According to PBE+D3(BJ), 2H-Se<sub>2</sub>W (at 1.5 GPa) has a static dielectric constant of 14. In experiments on Se2W (P63/mmc) at ambient pressure, the static permittivity is 9 (along c).

At the PBE+D3(BJ) level, WMoS2Se2 (P3m1) (-3% biaxial strain in the (0001) plane) shows a static dielectric constant of 13.

At the GGA-PBEsol level, FH<sub>2</sub>La (P6/mmm) (-3% uniaxial strain along [11-20], other dimensions held) shows a static dielectric constant of 17.

At the r²SCAN level, rock-salt MgS (Fm-3m) shows a static dielectric constant of 14. When it is measured, the static permittivity is 11 (rock salt).

At the r²SCAN level, Al<sub>2</sub>N<sub>3</sub>Sc (P6<sub>3</sub>mc) (+3.38% shear strain between [1-100] and [11-20]) shows a static dielectric constant of 10.

According to GGA-PBE, CuOSSb (R3m) (at 4 GPa) has a static dielectric constant of 23.

According to GGA-PBEsol, β-Ge<sub>3</sub>N<sub>4</sub> (P6<sub>3</sub>/m) (+0.75% biaxial strain in the (0001) plane) has a static dielectric constant of 10. In experiments on Ge3N4 (phase not stated), the static permittivity is 6.5 (film).

At the r²SCAN level, AlN (Fm-3m) shows a static dielectric constant of 18. Experiment gives AlN (P63mc) a static permittivity of 9.

At the GGA-PBEsol level, willemite-II N<sub>4</sub>Si<sub>3</sub> (I-43d) shows a static dielectric constant of 9. Experimentally, N4Si3 (amorphous) has a static permittivity of 7.5 (298 K).

According to GGA-PBEsol, AlN<sub>2</sub>Sc (C2/m) has a static dielectric constant of 41.

At the r²SCAN level, C (R-3) shows a static dielectric constant of 7. In the lab, C (diamond, Fd-3m) shows a static permittivity of 5.5 (undoped).

According to GGA-PBEsol, MgO<sub>2</sub>Zn (Cm) (-1.5% biaxial strain in the (001) plane) has a static dielectric constant of 7.